r2SCAN gives B at the Σ3 STGB (boundary plane (111), tilt axis [1$\bar{1}$0]) in bcc Mo (interstitial dopant, areal concentration 1.45×10¹⁸ m⁻²) a shortest B–Mo interatomic distance of 2.13 Å, a B solute Bader net charge of -0.87 e and an increase in normal expansion over the pure, solute-free grain boundary of 0.12 Å.